Computed values

According to r2SCAN meta-GGA, a Hf_Nb center in TiNbCuAl5 (space group P4/mmm, No. 123) (substituted fraction x = 1/4) has a substitutional energy of 0.2 eV. According to MACE-MPA-0 (machine-learned potential), a Mn_Ti center (site 1 of 3) in Ti3NbCN3 (space group R3m, No. 160) (substituted fraction x = 1/12) has a substitutional energy of 3.2 eV. According to DFT (PBE), an In_Zn center (site 1 of 3) in 6H-zinc selenide (space group P63mc, No. 186) (substituted fraction x = 1/18) (remark: doubtful: it includes the strain energy of another functional's geometry) has a substitutional energy of 1.3 eV. According to DFT (PBE), a vanadium atom occupying a tungsten lattice site (site 2 of 3) in WMoSi4 (space group P2, No. 3) (substituted fraction x = 1/6) (remark: doubtful: it includes the strain energy of another functional's geometry) has a substitutional energy of -0.8 eV. At the PET-OMat-S (machine-learned potential) level, Co substituting for Ir in Ru5Ir (space group R32) (1 in 4) shows a substitutional energy of 0.6 eV. According to DFT (PBE), a P_O center (5-fold site) in RbNaH2O2 (space group Pm, No. 6) (1 in every 12, with +1% equibiaxial strain parallel to (001) in the ordered crystal's frame) has a substitutional energy of 4.2 eV. According to PW91, a S_N center (site 2 of 3) in B2NP (space group Cm, No. 8) (substituted fraction x = 1/6) (remark: doubtful: it includes the strain energy of another functional's geometry) has a substitutional energy of 2.2 eV. According to DFT (PBEsol), a N_O center (site 1 of 2) in HfZrGe2O8 (space group I-4, No. 82) (substituted fraction x = 1/16) has a substitutional energy of 4.8 eV.